First-principles data

HfTaSi (Ima2) was studied in PET-OMat-S (machine-learned potential), where its shear modulus (Hill average) equals 102.9 GPa, its Young's modulus (Hill average) equals 257.0 GPa, its Poisson's ratio (Hill average) equals 0.249, its longitudinal speed of sound in a polycrystal equals 4.981 km/s, its transverse speed of sound in a polycrystal equals 2.880 km/s and its elastic Debye temperature equals 368.1 K.

zirconium germanate (P4/nbm) was studied in rigid-ion Morse (force field), where its shear modulus (Hill average) equals 94.48 GPa, its Young's modulus (Hill average) equals 253.0 GPa, its highest zone-centre vibration of the computed cell equals 941.6 cm⁻¹, its Poisson's ratio (Hill average) equals 0.339, its longitudinal speed of sound in a polycrystal equals 7.990 km/s and its transverse speed of sound in a polycrystal equals 3.944 km/s.

Ag₂FeSnS₄ (Pmn2₁) was studied in PET-OMat-S (machine-learned potential) (remark: not the ground state), where its shear modulus (Hill average) equals 15.57 GPa, its Young's modulus (Hill average) equals 42.74 GPa, its highest zone-centre vibration of the computed cell equals 311.6 cm⁻¹, its Poisson's ratio (Hill average) equals 0.372, its longitudinal speed of sound in a polycrystal equals 4.058 km/s and its transverse speed of sound in a polycrystal equals 1.831 km/s.

Within PET-OMAD-S (machine-learned potential), Ta2InSe2S2 (Imm2) is found to have a shear modulus (Hill average) of 27.77 GPa, a Young's modulus (Hill average) of 69.43 GPa, a Poisson's ratio (Hill average) of 0.250, a longitudinal speed of sound in a polycrystal of 3.319 km/s, a transverse speed of sound in a polycrystal of 1.916 km/s and an elastic Debye temperature of 226.3 K.

Mg₃La₃Au₂In (P6̄2m) was studied in MACE-MPA-0 (machine-learned potential), where its shear modulus (Hill average) equals 21.69 GPa, its Young's modulus (Hill average) equals 57.51 GPa, its elastic constant C11 equals 75.21 GPa, its elastic constant C12 equals 33.47 GPa, its elastic constant C13 equals 51.66 GPa and its elastic constant C33 equals 80.59 GPa.

MgHgSe2 (Pmn21) was studied in r2SCAN, where its shear modulus (Hill average) equals 15.60 GPa, its Young's modulus (Hill average) equals 42.35 GPa, its Poisson's ratio (Hill average) equals 0.357, its longitudinal speed of sound in a polycrystal equals 3.508 km/s, its transverse speed of sound in a polycrystal equals 1.653 km/s and its elastic Debye temperature equals 182.7 K.

Cs2ZrCl4Br2 (C2/m) was studied in MACE-MPA-0 (machine-learned potential), where its shear modulus (Hill average) equals 3.53 GPa, its Young's modulus (Hill average) equals 9.37 GPa, its Poisson's ratio (Hill average) equals 0.328, its longitudinal speed of sound in a polycrystal equals 2.021 km/s, its transverse speed of sound in a polycrystal equals 1.022 km/s and its elastic Debye temperature equals 103.3 K.

InGaSe₂ (Pmma) was studied in rVV10, where its shear modulus (Hill average) equals 13.16 GPa, its Young's modulus (Hill average) equals 34.24 GPa and its Poisson's ratio (Hill average) equals 0.301.

CdSn₃At₈ (Pm) was studied in rVV10, where its shear modulus (Hill average) equals 7.39 GPa, its Young's modulus (Hill average) equals 19.54 GPa, its highest zone-centre vibration of the computed cell equals 130.2 cm⁻¹, its energy of mixing from CdAt2 and SnAt2 in the R-3m structure equals 4.312 meV/atom and its Poisson's ratio (Hill average) equals 0.323.

Within SevenNet-0 (machine-learned potential), rocksalt aluminum nitride is found to have a shear modulus (Hill average) of 150.2 GPa, a Young's modulus (Hill average) of 380.3 GPa, an elastic constant C11 of 341.9 GPa, an elastic constant C12 of 235.0 GPa, an elastic constant C44 of 290.5 GPa and a Poisson's ratio (Hill average) of 0.266. Experimentally, AlN (P63mc) has a shear modulus of 131 GPa and a Poisson's ratio of 0.238 (ceramic, hot pressed, 2 um grains, 1% voids). Experimentally, AlN (hexagonal, P63mc) has a Young's modulus of 310 GPa.

Within r2SCAN, InCu₃O₂ (Cmce) is found to have a shear modulus (Hill average) of 7.00 GPa, a Young's modulus (Hill average) of 20.20 GPa, a Poisson's ratio (Hill average) of 0.443, a longitudinal speed of sound in a polycrystal of 3.402 km/s, a transverse speed of sound in a polycrystal of 1.090 km/s and an elastic Debye temperature of 147.1 K.

Within SevenNet-l3i5 (machine-learned potential), Ni12AlAgCu2 (P-1) is found to have a shear modulus (Hill average) of 62.07 GPa, a Young's modulus (Hill average) of 168.2 GPa, a highest zone-centre vibration of the computed cell of 311.5 cm⁻¹, an energy of mixing from Ni6AgCu and Ni6AlCu in the C2/m structure of -0.203 meV/atom, a Poisson's ratio (Hill average) of 0.355 and a longitudinal speed of sound in a polycrystal of 5.620 km/s.

Within PET-OMAD-S (machine-learned potential), Ba₅RhAu₂ (Pbam) is found to have a shear modulus (Hill average) of 10.40 GPa, a Young's modulus (Hill average) of 27.19 GPa, a Poisson's ratio (Hill average) of 0.307, a longitudinal speed of sound in a polycrystal of 2.309 km/s, a transverse speed of sound in a polycrystal of 1.219 km/s and an elastic Debye temperature of 123.9 K.

Within r2SCAN, SnSO₅ (C2/c) is found to have a shear modulus (Hill average) of 30.37 GPa, a Young's modulus (Hill average) of 79.18 GPa, a Poisson's ratio (Hill average) of 0.304, a longitudinal speed of sound in a polycrystal of 5.092 km/s, a transverse speed of sound in a polycrystal of 2.703 km/s and an elastic Debye temperature of 380.8 K.

Within EAM (force field), TiMo2W3PtAl (P1) is found to have a shear modulus (Hill average) of 99.31 GPa, a Young's modulus (Hill average) of 263.8 GPa, a highest zone-centre vibration of the computed cell of 393.5 cm⁻¹, an energy of mixing from TiMo5PtAl and TiW5PtAl in the Pmm2 structure of 1.611 meV/atom, a Poisson's ratio (Hill average) of 0.328 and a longitudinal speed of sound in a polycrystal of 5.544 km/s.

Ni₃PtCu₁₂ (Im3̄m) was studied in EAM (force field), where its shear modulus (Hill average) equals 63.48 GPa, its Young's modulus (Hill average) equals 164.4 GPa, its highest zone-centre vibration of the computed cell equals 290.3 cm⁻¹, its energy of mixing from PtCu3 and NiCu3 in the Pm-3m structure equals 4.710 meV/atom, its Poisson's ratio (Hill average) equals 0.295 and its longitudinal speed of sound in a polycrystal equals 4.632 km/s.

ZrTaNb2 (P4/mmm) was studied in PET-MAD-S 1.6 (machine-learned potential), where its shear modulus (Hill average) equals 33.33 GPa, its Young's modulus (Hill average) equals 91.17 GPa, its elastic constant C11 equals 157.8 GPa, its elastic constant C12 equals 96.34 GPa, its elastic constant C13 equals 86.73 GPa and its elastic constant C33 equals 178.7 GPa.

Within PET-MAD-S 1.6 (machine-learned potential), Ba2MoW5Se6 (Pm) is found to have a shear modulus (Hill average) of 29.62 GPa, a Young's modulus (Hill average) of 75.05 GPa, a highest zone-centre vibration of the computed cell of 254.8 cm⁻¹, an energy of mixing from BaMo3Se3 and BaW3Se3 in the P63/m structure of -1.432 meV/atom, a Poisson's ratio (Hill average) of 0.267 and a longitudinal speed of sound in a polycrystal of 3.186 km/s.

Cr₄AuGeC₂ (P6̄m2) was studied in MACE-MPA-0 (machine-learned potential), where its shear modulus (Hill average) equals 58.06 GPa, its Young's modulus (Hill average) equals 155.1 GPa, its elastic constant C11 equals 247.8 GPa, its elastic constant C12 equals 99.81 GPa, its elastic constant C13 equals 118.8 GPa and its elastic constant C33 equals 249.7 GPa.

Within r2SCAN, In₆As₅P (P31m) is found to have a shear modulus (Hill average) of 29.48 GPa, a Young's modulus (Hill average) of 75.85 GPa, an energy of mixing from InP and InAs in the P63mc structure of 1.651 meV/atom, a Poisson's ratio (Hill average) of 0.286, a Vickers hardness (empirical estimate) of 4.452 GPa and a longitudinal speed of sound in a polycrystal of 4.267 km/s.

Within PET-OMat-S (machine-learned potential), VTaNbC₃ (P3m1) is found to have a shear modulus (Hill average) of 177.3 GPa, a Young's modulus (Hill average) of 442.3 GPa, an elastic constant C11 of 519.3 GPa, an elastic constant C12 of 171.7 GPa, an elastic constant C13 of 188.7 GPa and an elastic constant C33 of 488.3 GPa.

Within PBEsol, In₄Ga₂PAs₅ (Pm) is found to have a shear modulus (Hill average) of 30.93 GPa, a Young's modulus (Hill average) of 79.31 GPa, a Poisson's ratio (Hill average) of 0.282 and a Vickers hardness (empirical estimate) of 4.670 GPa.

FePtCo₂Mn₈ (Pm) was studied in PET-OMat-S (machine-learned potential), where its shear modulus (Hill average) equals 87.64 GPa, its Young's modulus (Hill average) equals 136.8 GPa, its highest zone-centre vibration of the computed cell equals 258.1 cm⁻¹, its energy of mixing from FeCoMn4 and PtCoMn4 in the P21/m structure equals 11.60 meV/atom, its Poisson's ratio (Hill average) equals -0.220 and its longitudinal speed of sound in a polycrystal equals 3.934 km/s.

Within PBEsol, Ag₂AlBO₄ (I4̄) is found to have a shear modulus (Hill average) of 39.44 GPa, a Young's modulus (Hill average) of 109.3 GPa, an elastic constant C11 of 226.2 GPa, an elastic constant C12 of 123.2 GPa and an elastic constant C13 of 138.2 GPa.

Na₃LaCl₆ (R3̄) was studied in SevenNet-0+D3(BJ) (machine-learned potential), where its shear modulus (Hill average) equals 8.72 GPa, its Young's modulus (Hill average) equals 22.95 GPa, its elastic constant C11 equals 28.24 GPa, its elastic constant C12 equals 13.52 GPa, its elastic constant C13 equals 17.04 GPa and its elastic constant C33 equals 38.12 GPa.

Ti5TaCo6 (Cmmm) was studied in MACE-MPA-0 (machine-learned potential), where its shear modulus (Hill average) equals 30.07 GPa, its Young's modulus (Hill average) equals 85.07 GPa, its Poisson's ratio (Hill average) equals 0.414, its longitudinal speed of sound in a polycrystal equals 5.084 km/s, its transverse speed of sound in a polycrystal equals 1.944 km/s and its elastic Debye temperature equals 276.0 K.

BaYbLuNiO5 (Imm2) was studied in MACE-MPA-0 (machine-learned potential), where its shear modulus (Hill average) equals 50.00 GPa, its Young's modulus (Hill average) equals 131.8 GPa, its highest zone-centre vibration of the computed cell equals 592.3 cm⁻¹, its energy of mixing from BaYb2NiO5 and BaLu2NiO5 in the Immm structure equals -28.92 meV/atom, its Poisson's ratio (Hill average) equals 0.318 and its longitudinal speed of sound in a polycrystal equals 4.639 km/s.

Within SevenNet-l3i5 (machine-learned potential), Rb₂ThAg₂Se₄ (C2/m) is found to have a shear modulus (Hill average) of 11.82 GPa, a Young's modulus (Hill average) of 30.68 GPa and a Poisson's ratio (Hill average) of 0.297.

Within MACE-MPA-0+D3(BJ) (machine-learned potential), Ca₃Ag₃As₂P (P6̄2m) is found to have a shear modulus (Hill average) of 42.36 GPa, a Young's modulus (Hill average) of 107.0 GPa, an elastic constant C11 of 128.2 GPa, an elastic constant C12 of 44.62 GPa, an elastic constant C13 of 50.43 GPa and an elastic constant C33 of 129.4 GPa.

MnFeCoNi (P3m1) was studied in PET-OMat-S (machine-learned potential), where its shear modulus (Hill average) equals 118.4 GPa, its Young's modulus (Hill average) equals 280.6 GPa, its elastic constant C11 equals 340.2 GPa, its elastic constant C12 equals 91.65 GPa, its elastic constant C13 equals 34.95 GPa and its elastic constant C33 equals 337.3 GPa. Experimentally, MnFeCoNi (Fm-3m) has a shear modulus of 77 GPa (polycrystal).

Ru₂Co₂NiAl₅ (R3̄m) was studied in SevenNet-l3i5 (machine-learned potential), where its shear modulus (Hill average) equals 69.17 GPa, its Young's modulus (Hill average) equals 185.8 GPa, its elastic constant C11 equals 291.4 GPa, its elastic constant C12 equals 145.4 GPa, its elastic constant C13 equals 152.1 GPa and its elastic constant C33 equals 291.3 GPa.

Within PET-MAD-S 1.6 (machine-learned potential), W₃S₇O₂ (Cmmm) is found to have a shear modulus (Hill average) of 58.44 GPa, a Young's modulus (Hill average) of 147.0 GPa, a highest zone-centre vibration of the computed cell of 757.1 cm⁻¹, a Poisson's ratio (Hill average) of 0.258, a longitudinal speed of sound in a polycrystal of 6.233 km/s and a transverse speed of sound in a polycrystal of 3.562 km/s.